DFT results

compound  case  method  remark  equilibrium charge state over the entire bandgap of amorphous InGa₃Zn₂O₈ [e]
Na_i near the a-Al₂O₃/a-InGa₃Zn₂O₈ interface  1.5 Å into the amorphous InGa3Zn2O8 from interface 2, bonded to 5 O + 1 Zn at charge +1  TASK  one site in one model; shallow levels aren't counted; includes a wider rearrangement of the stack; the defect moves or rebonds away from this site  1